Computed values

a polar Pca2_1 HfO₂(001) slab between two RhAl(110) electrodes held at the same potential (8 cation planes thick, CsCl-type RhAl strained to fit the film, abrupt single-domain model, polarization counted from cubic fluorite, at the interface that the polarization points away from) was studied in r2SCAN+rVV10 (remark: not checked against measurements), where its areal density of contacts from the film's Hf to the electrode's Rh equals 8.9 per nm², its shortest length of contacts from the film's Hf to the electrode's Rh equals 2.92 Å, its mean length of contacts from the film's Hf to the electrode's Rh equals 3.20 Å, its areal density of contacts from the film's Hf to the electrode's Al equals 7.6 per nm², its shortest length of contacts from the film's Hf to the electrode's Al equals 2.94 Å and its mean length of contacts from the film's Hf to the electrode's Al equals 3.15 Å.

a shorted metal-ferroelectric-metal structure of Pca2_1 Hf₀.₅Zr₀.₅O₂(001) with Rh(110) as top and bottom electrodes (8 cation planes thick, ordered alloy, fcc Rh strained to fit the film, abrupt single-domain model, polarization counted from cubic fluorite, at the interface that the polarization points away from) was studied in r2SCAN+rVV10 (remark: not checked against measurements), where its areal density of contacts from the film's Hf to the electrode's Rh equals 7.6 per nm², its shortest length of contacts from the film's Hf to the electrode's Rh equals 3.00 Å and its mean length of contacts from the film's Hf to the electrode's Rh equals 3.36 Å.